Fe17La2C2 in C2/m by DFT-r2SCAN -> ⟨V_Bader⟩(La) 19.7 Å^3, ⟨V_Bader⟩(Fe) 13.0 Å^3, ⟨V_Bader⟩(C) 10.3 Å^3
orthorhombic lithium superoxide by DFT-r2SCAN -> ⟨V_Bader⟩(Li) 2.9 Å^3, ⟨V_Bader⟩(O) 12.0 Å^3
Cr19S30 in P-1 by DFT-r2SCAN -> ⟨V_Bader⟩(Cr) 9.5 Å^3, ⟨V_Bader⟩(S) 22.9 Å^3
Ti3N in R-3c by DFT-r2SCAN -> ⟨V_Bader⟩(Ti) 14.5 Å^3, ⟨V_Bader⟩(N) 11.7 Å^3
CuHf2Ge2 in C2/m by DFT-r2SCAN -> ⟨V_Bader⟩(Hf) 15.2 Å^3, ⟨V_Bader⟩(Cu) 14.0 Å^3, ⟨V_Bader⟩(Ge) 19.6 Å^3
AlCaSr in C2/m by DFT-r2SCAN -> ⟨V_Bader⟩(Sr) 27.3 Å^3, ⟨V_Bader⟩(Ca) 39.0 Å^3, ⟨V_Bader⟩(Al) 47.4 Å^3
Ca3Sr2As4 in P21/c by r²SCAN+rVV10 -> ⟨V_Bader⟩(Sr) 20.1 Å^3, ⟨V_Bader⟩(Ca) 14.7 Å^3, ⟨V_Bader⟩(As) 38.6 Å^3
Ra2RbIO6 in R-3 by DFT-r2SCAN -> ⟨V_Bader⟩(Rb) 21.1 Å^3, ⟨V_Bader⟩(Ra) 28.7 Å^3, ⟨V_Bader⟩(I) 8.4 Å^3, ⟨V_Bader⟩(O) 15.1 Å^3